Calculated properties

| Crystal | Space group | Method | Energy of formation [eV per atom] |
|---|---|---|---|
| NaInB$_2$N$_2$ | P6$_3$/mmc, #194 | r²SCAN | -1.0 |